| compound | system | theory | remark | pre-kick mean O-Hf bond length to the surface [Å] | intragroup O-H bond length before the kick [Å] | net Bader charge on the group before the kick [e] | pre-recoil Bader charge QB of the O that receives the kick [e] | mean Bader charge on the bonded Hf neighbors before the kick [e] |
|---|---|---|---|---|---|---|---|---|
| rearranged form of amorphous HfO2 with F, then modified (added HF: 3.3 per nm²) | recoil ejection of OH from the surface, kick along the outward normal to the group OH as a whole, which has 3 O-Hf bonds to the surface and whose O lies 3.07 Å below the highest atom, 1.19 nm² cell at 0 K | r²SCAN | a learned potential made the glass | 2.35 | 0.97 | -0.69 | -1.37 | 2.65 |